DFT results

According to PBEsol ΔSCF on r²SCAN+rVV10 geometries, a surface Rh atom (bonded to 9 Rh, and to N of the adsorbate; 0.1 Å above the adsorbate-free surface's top heavy atom; one of 2 alike) beside intact adsorbed N2H4 on adsorbate-free Rh (111) facet (adsorption density 1.01 nm⁻²) has a Rh 3d5/2 binding energy (referenced to the Fermi level, calibrated to one measured line) of 307.14 eV and a Rh 3d5/2 chemical shift referenced to the substrate's own Rh 3d5/2 line of -0.08 eV.